Formula	Case	Method	Remark	Log10 of the rate constant of crossing the barrier in s⁻¹ (from the adsorbed state, 800 °C)	Log10 of the rate constant of crossing the barrier in s⁻¹ (from the adsorbed state, 1000 °C)
otherwise Cl-covered Si(001)-2×1	reaction Si3H8(g) → Si2H5* + SiH3* (dissociative adsorption) at the two atoms of one dimer (bare Si and bare Si), 2.36 nm² cell	transition-state theory on HSE06-D3(BJ)//r2SCAN+rVV10	r2SCAN+rVV10 missed its lab check on barriers	10.1	10.3